{"formula": "Li2CaPbCl6", "sg": "No. 146", "case": "+3% uniaxial strain along [0001]", "xc": "PBEsol", "ΔE vs. the undeformed cell [meV atom⁻¹]": 1.381, "axial stress under uniaxial loading (tensile positive) [GPa]": 0.724}
{"formula": "BaZnO2", "sg": "No. 152", "case": "-0.8% biaxial strain in the (10-10) plane", "xc": "PET-MAD-S 1.6 (machine-learned potential)", "ΔE vs. the undeformed cell [meV atom⁻¹]": 0.848, "avg. in-plane stress (+ = tension) [GPa]": -1.002}
{"formula": "CsInBiH", "sg": "No. 156", "case": "+2% biaxial strain in the (0001) plane", "xc": "PBEsol", "ΔE vs. the undeformed cell [meV atom⁻¹]": 3.981, "avg. in-plane stress (+ = tension) [GPa]": 1.046}
{"formula": "TiPt7", "sg": "I4/mmm", "case": "-0.5% biaxial strain in the (001) plane", "xc": "PET-OMat-S (machine-learned potential)", "ΔE vs. the undeformed cell [meV atom⁻¹]": 0.556, "avg. in-plane stress (+ = tension) [GPa]": -1.170}